Simulation summary

transition-state theory on RPBE//r2SCAN+rVV10 gives the etch step (*C)3Si• + HF(g) → (*C)3SiF + H(g) (the dangling bond taking F from HF) on (0001) face of 4H-SiC with one hydrogen atom bonded to every surface silicon atom (0.98 nm² cell) (remark: r2SCAN+rVV10 missed its lab check on barriers; a lower path may exist; on the hexagonally stacked one of this polytype's two terraces; semilocal DFT tends to lower or remove radicals' barriers) a log10 reaction rate (s⁻¹ per free site, from gas, 1 Torr, 25 °C) of -12.9, a log10 reaction rate (s⁻¹ per free site, from gas, 1 Torr, 250 °C) of -5.8 and a log10 reaction rate (s⁻¹ per free site, from gas, 1 Torr, 600 °C) of -2.0.
transition-state theory on HSE06-D3(BJ)//r2SCAN+rVV10 gives the etch step (*Ge)(*GeH)2GeH + H2(g) → (*GeH)2GeH2 + *GeH (H2 breaking the Ge-Ge back bond) on H/Ge(110) at a coverage of one H on every top-layer Ge atom (1.36 nm² cell) (remark: r2SCAN+rVV10 missed its lab check on barriers) a log10 reaction rate (s⁻¹ per free site, from gas, 1 Torr, 25 °C) of -37.8, a log10 reaction rate (s⁻¹ per free site, from gas, 1 Torr, 250 °C) of -19.4 and a log10 reaction rate (s⁻¹ per free site, from gas, 1 Torr, 600 °C) of -9.6.
transition-state theory on ωB97M-V//r2SCAN+rVV10 with a CCSD(T) cluster correction gives the etch step H(g) → H (on its neighbour C), with the surface's C-C parted (the first reaction of H• near the C-C back bond of (*C)2(*CF)CF) on diamond(100)-(2×1), with one F on each dimer atom (1.01 nm² cell) (remark: this method missed its lab check on barriers; a higher saddle may lie on the way; another bond may react more easily; semilocal DFT tends to lower or remove radicals' barriers) a log10 of the rate per empty site in s⁻¹ for gas-phase reactant at 1 Torr crossing the barrier at 25 °C of -25.1, a log10 of the rate per empty site in s⁻¹ for gas-phase reactant at 1 Torr crossing the barrier at 250 °C of -12.3 and a log10 of the rate per empty site in s⁻¹ for gas-phase reactant at 1 Torr crossing the barrier at 600 °C of -5.5.
transition-state theory on r2SCAN+rVV10 gives the etch step (*O)Si(OH)3 + H2O(g) → *OH + Si(OH)4(g) (H2O breaking the last Si-O back bond, with a neighbouring group of the surface as the proton's relay; once the site has reacted with 2 H2O) on α-quartz SiO₂(10-10) with 7.6 vicinal silanols per nm² (1.31 nm² cell) (remark: this method missed its lab check on barriers) a log10 reaction rate (s⁻¹ per free site, from gas, 1 Torr, 250 °C) of -9.4, a log10 reaction rate (s⁻¹ per free site, from gas, 1 Torr, 600 °C) of -5.2, a log10 k (k in s⁻¹, reaction from the adsorbed state, 25 °C) of -18.7, a log10 k (k in s⁻¹, reaction from the adsorbed state, 250 °C) of -5.3 and a log10 k (k in s⁻¹, reaction from the adsorbed state, 600 °C) of 1.7.
transition-state theory on HSE06-D3(BJ)//r2SCAN+rVV10 gives the etch step (*N)2(*NH)Si(CH3) + HF(g) → (*N)2(*NH)SiF + CH4(g) (HF replacing CH3) on β-Si₃N₄(0001) with a mixed termination of 6.0 NH₂ nm⁻² and 6.0 NH nm⁻² (1.50 nm² cell) (remark: r2SCAN+rVV10 missed its lab check on barriers; a higher saddle may lie on the way) a log10 reaction rate (s⁻¹ per free site, from gas, 1 Torr, 250 °C) of -11.1, a log10 reaction rate (s⁻¹ per free site, from gas, 1 Torr, 600 °C) of -5.3, a log10 k (k in s⁻¹, reaction from the adsorbed state, 25 °C) of -23.6, a log10 k (k in s⁻¹, reaction from the adsorbed state, 250 °C) of -7.7 and a log10 k (k in s⁻¹, reaction from the adsorbed state, 600 °C) of 0.8.
transition-state theory on ωB97M-V//r2SCAN+rVV10 predicts that the etch step Cl2(g) → Cl (on 1 Al) + Cl (on 1 O), with the surface's O-Al formed (Cl2 breaking its Cl-Cl bond) on bare (0001) surface of α-Al₂O₃ (1.37 nm² cell) (remark: not checked against measurements) has a log10 of the rate per empty site in s⁻¹ for gas-phase reactant at 1 Torr crossing the barrier at 25 °C of 0.4, a log10 of the rate per empty site in s⁻¹ for gas-phase reactant at 1 Torr crossing the barrier at 250 °C of 1.1, a log10 of the rate per empty site in s⁻¹ for gas-phase reactant at 1 Torr crossing the barrier at 600 °C of 1.7, a log10 of the surface reaction rate constant in s⁻¹ at 25 °C, from the adsorbed state of 5.1, a log10 of the surface reaction rate constant in s⁻¹ at 250 °C, from the adsorbed state of 8.2 and a log10 of the surface reaction rate constant in s⁻¹ at 600 °C, from the adsorbed state of 9.9.
transition-state theory on HSE06-D3(BJ)//r2SCAN+rVV10 predicts that the reaction SiH2Cl2(g) + H* → SiH2Cl* + HCl(g) (exchange with a surface group; the molecule's Cl atom bonds to the surface group's H atom, and the rest of the molecule stays on the surface) at a surface Ga atom on GaN(0001) surface with hydrogen adatoms (H on three top atoms in four, 1.05 nm² cell) (remark: not checked against measurements; the products lie above the transition state) has a base-10 logarithm of the per-site rate (s⁻¹, per free site) of barrier crossing from the gas at 1 Torr and 700 °C of 1.4, a base-10 logarithm of the per-site rate (s⁻¹, per free site) of barrier crossing from the gas at 1 Torr and 900 °C of 1.5, a base-10 logarithm of the per-site rate (s⁻¹, per free site) of barrier crossing from the gas at 1 Torr and 1100 °C of 1.7, a log₁₀ of the first-order rate constant for crossing the barrier from an intermediate, in s⁻¹, at 700 °C of 7.1, a log₁₀ of the first-order rate constant for crossing the barrier from an intermediate, in s⁻¹, at 900 °C of 8.0 and a log₁₀ of the first-order rate constant for crossing the barrier from an intermediate, in s⁻¹, at 1100 °C of 8.7.
transition-state theory on ωB97M-V//r2SCAN+rVV10 predicts that the ligand transfer F* + SiHCl(CH3)2 → Cl* + SiHF(CH3)2, which hands Cl to a top Hf atom (originally bonded to 6 F) on amorphous HfOF2 (1.39 nm² cell) (remark: r2SCAN+rVV10 missed its lab check on barriers; a higher saddle may lie on the way; one site of one small amorphous model; the barrier may be largely the molecule's release from another site) has a log10 of the rate per empty site in s⁻¹ for gas-phase reactant at 1 Torr crossing the barrier at 150 °C of -1.0, a log10 of the rate per empty site in s⁻¹ for gas-phase reactant at 1 Torr crossing the barrier at 250 °C of -0.8, a log10 of the rate per empty site in s⁻¹ for gas-phase reactant at 1 Torr crossing the barrier at 350 °C of -0.6, a log10 of the surface reaction rate constant in s⁻¹ at 150 °C, from the adsorbed state of -0.2, a log10 of the surface reaction rate constant in s⁻¹ at 250 °C, from the adsorbed state of 2.1 and a log10 of the surface reaction rate constant in s⁻¹ at 350 °C, from the adsorbed state of 3.7.
transition-state theory on RPBE//r2SCAN+rVV10 predicts that the ligand transfer Cl* + Zn(C2H5)2 → C2H5* + ZnCl(C2H5), which hands C2H5 to a top La atom (originally bonded to 8 Cl) on LaCl₃ (10-10) (1.96 nm² cell) (remark: r2SCAN+rVV10 missed its lab check on barriers; a lower path may exist) has a log10 of the rate per empty site in s⁻¹ for gas-phase reactant at 1 Torr crossing the barrier at 150 °C of -16.3, a log10 of the rate per empty site in s⁻¹ for gas-phase reactant at 1 Torr crossing the barrier at 250 °C of -13.1 and a log10 of the rate per empty site in s⁻¹ for gas-phase reactant at 1 Torr crossing the barrier at 350 °C of -10.8.
transition-state theory on r2SCAN+rVV10 predicts that the reaction N2H4(g) → NH2* + NH2* (dissociative adsorption; NH2 goes to the Al adatom and NH2 to the N rest atom) at an adatom and the nearest rest atom (bare Al and bare N) on bare AlN(000-1)-2×2 surface with Al adatoms (1.00 nm² cell) (remark: this method missed its lab check on barriers) has a base-10 logarithm of the per-site rate (s⁻¹, per free site) of barrier crossing from the gas at 1 Torr and 1600 °C of 4.6, a log10 of the surface reaction rate constant in s⁻¹, starting from the adsorbed state, at 1100 °C of 8.1, a log10 of the surface reaction rate constant in s⁻¹, starting from the adsorbed state, at 1350 °C of 8.8 and a log10 of the surface reaction rate constant in s⁻¹, starting from the adsorbed state, at 1600 °C of 9.3.
transition-state theory on rev-vdW-DF2//r2SCAN+rVV10 gives the ligand transfer F* + SiCl4 → Cl* + SiFCl3, which hands Cl to a top Ca atom (originally bonded to 7 F) on CaF2(111) (1.52 nm² cell) (remark: r2SCAN+rVV10 missed its lab check on barriers) a log10 of the rate per empty site in s⁻¹ for gas-phase reactant at 1 Torr crossing the barrier at 150 °C of -1.2, a log10 of the rate per empty site in s⁻¹ for gas-phase reactant at 1 Torr crossing the barrier at 250 °C of -0.8 and a log10 of the rate per empty site in s⁻¹ for gas-phase reactant at 1 Torr crossing the barrier at 350 °C of -0.4.
transition-state theory on rev-vdW-DF2//r2SCAN+rVV10 predicts that the ligand transfer O* + SOBr2 → O-SOBr* + Br*, which hands Br to a top In atom (originally bonded to 5 O) on bare bixbyite In2O3(111) (1.78 nm² cell) (remark: not checked against measurements; the barrier may be largely the molecule's release from another site) has a log10 of the rate per empty site in s⁻¹ for gas-phase reactant at 1 Torr crossing the barrier at 150 °C of 4.5, a log10 of the rate per empty site in s⁻¹ for gas-phase reactant at 1 Torr crossing the barrier at 250 °C of 3.7, a log10 of the rate per empty site in s⁻¹ for gas-phase reactant at 1 Torr crossing the barrier at 350 °C of 3.2, a log10 of the surface reaction rate constant in s⁻¹ at 150 °C, from the adsorbed state of 7.3, a log10 of the surface reaction rate constant in s⁻¹ at 250 °C, from the adsorbed state of 8.3 and a log10 of the surface reaction rate constant in s⁻¹ at 350 °C, from the adsorbed state of 9.1.